Computed values

crystal, space group, case, theory, remark, result
NaAlP2O7, "P2_1/c, no. 14", hole-type charge carriers, HSE06+SOC, -, (S²σ/τ)_max at T = 600 K 13 ×10¹⁰ W/(m K² s); (S²σ/τ)_max at T = 900 K 14 ×10¹⁰ W/(m K² s)
Sc4OsCl4, "C2/c, no. 15", conduction-band electrons, r²SCAN+SOC, "The undoped crystal's own electrons and holes change the coefficient by 10 μV/K or more up to 10¹⁹ per cm³ at 600 K and up to 10²⁰ at 900 K, and the second set's often at heavier doping and lower temperature too. Those values, of which some even have their sign reversed, hang on the gap, and on giving electrons and holes the same relaxation time. r2SCAN usually makes a gap too narrow. HSE06 gives these bands a gap of 1.30 eV; The electrons are so heavy that they may hop rather than move in bands, which the calculation assumes", (S²σ/τ)_max at T = 300 K 11 ×10¹⁰ W/(m K² s); (S²σ/τ)_max at T = 600 K 14 ×10¹⁰ W/(m K² s)